First-principles data

compound; case; theory; remark; result
amorphous SiO2 with 4.1×10¹⁴ OH/cm²; "reaction O-[C3H9Si]* + SiH2(NEt2)2 → O-SiH2(NEt2)* + [C3H9Si]NEt2 (SiH2(NEt2)2 = bis(diethylamino)silane) at a full inhibitor layer of (dimethylamino)trimethylsilane (bound by SiMe3(NMe2) + H* → SiC3H9* + C2H7N; 2.8 per nm²), less one molecule per cell,, simulation cell cross-section 1.45 nm²"; rev-vdW-DF2//r2SCAN+rVV10; "not checked against measurements; from a constrained structure, not a true saddle; one patch of a glass that a learned potential made; the slab has a lower form"; "transition-state energy (relative to the separated reactants) 1.50 eV; activation barrier (from the adsorbed state) 2.14 eV"
bare W(110); reaction Mo(C6H6)2 → Mo(C6H6)* + C6H6*, 1.13 nm² cell; RPBE//r2SCAN+rVV10; "r2SCAN+rVV10 missed its lab check on barriers; a higher saddle may lie on the way; a structure isn't fully relaxed; crowded by its periodic images"; transition-state energy (relative to the separated reactants) -0.50 eV
amorphous Si3N4 with 4.3 NH2 and 4.3 NH per nm²; "reaction [C4H10N]H* + Hf(NMe2)4 → [C4H10N]Hf(NMe2)3* + HNMe2 (Hf(NMe2)4 = tetrakis(dimethylamido)hafnium) at a full inhibitor layer of butylamine (bound by BuNH2 → C4H11N*; 1.7 per nm²), 1.16 nm² cell"; r2SCAN+rVV10; "not checked against measurements; an unconfirmed saddle; its edge-sharing tetrahedra may be unusually reactive; one patch of a glass that a learned potential made; other bonds change too; the slab has a lower form"; "transition-state energy (relative to the separated reactants) -0.37 eV; activation barrier (from the adsorbed state) 0.83 eV"
amorphous Al2O3 with 7.2×10¹⁴ OH/cm²; "reaction Mo(CO)6 → Mo(CO)5* + CO at a full inhibitor layer of benzotriazole (bound by benzotriazole + OH* → C6H4N3* + H2O; 3.6 per nm²), less one molecule per cell,, simulation cell cross-section 1.11 nm²"; HSE06-D3(BJ)//r2SCAN+rVV10; "not checked against measurements; one patch of a glass that a learned potential made; the slab has a lower form"; "transition-state energy (relative to the separated reactants) 0.68 eV; activation barrier (from the adsorbed state) 1.52 eV; reaction energy (from the separated reactants to the adsorbed products) 0.70 eV; reaction energy (from the separated reactants to the separated products) 0.67 eV"
pristine Ru(0001); "reaction Ru(cymene)(chd) → Ru(cymene)* + chd* (Ru(cymene)(chd) = (1,3-cyclohexadiene)(p-cymene)ruthenium) at a full inhibitor layer of acetic acid (bound by AcOH → C2H3O2* + ½ H2; 7.6 per nm²), less one molecule per cell,, simulation cell cross-section 1.57 nm²"; rev-vdW-DF2//r2SCAN+rVV10; "not checked against measurements; a surface atom is drawn up, over an unknown barrier; from a constrained structure, not a true saddle; its electronic state is in doubt"; "transition-state energy (relative to the separated reactants) 7.14 eV; activation barrier (from the adsorbed state) 7.62 eV; shift of the transition-state energy by the inhibitor (inhibited less uninhibited surface, each at its best site) 9.35 eV"
amorphous HfO2 with 6.7×10¹⁴ OH/cm²; "reaction O-H* + HfCp2Me2 → O-Hf(C5H5)2Me* + CH4 (HfCp2Me2 = bis(cyclopentadienyl)dimethylhafnium) at a full inhibitor layer of acetylacetone (enol) (bound by Hacac + OH* → C5H7O2* + H2O; 3.3 per nm²), less one molecule per cell,, simulation cell cross-section 1.19 nm²"; r2SCAN+rVV10; "not checked against measurements; a higher saddle may lie on the way; a spectator ligand has slipped on or left its metal; an unconfirmed saddle; one patch of a glass that a learned potential made"; "transition-state energy (relative to the separated reactants) 1.84 eV; activation barrier (from the adsorbed state) 2.46 eV; shift of the transition-state energy by the inhibitor (inhibited less uninhibited surface, each at its best site) 2.27 eV"